First-principles data

crystal & symmetry & case & method & remark & result \\
\hline
Si$_{2}$CN$_{4}$ & Aea2 & strontium-on-silicon substitution (Sr$_\text{Si}$) & HSE06 & this charge state isn't settled & shortest Sr–N bond length, q = +4 2.52 Å; off-centre displacement of the Sr atom at charge +4 3.10 Å; shortest Sr–N bond length, q = +2 2.43 Å; off-centre displacement of the Sr atom at charge +2 2.48 Å; shortest Sr–N bond length, q = 0 2.40 Å; off-centre displacement of the Sr atom at charge 0 1.47 Å \\
beta-Si3N4 & P63/m & Sr on Si's site & DD-RSH-CAM & this charge state isn't settled & shortest Sr–N bond length, q = 0 2.33 Å; off-centre displacement of the Sr atom at charge 0 2.31 Å \\